[HSE06 hybrid DFT] NaAlSe2 (space group C2/c): computed smallest direct gap = 3.583 eV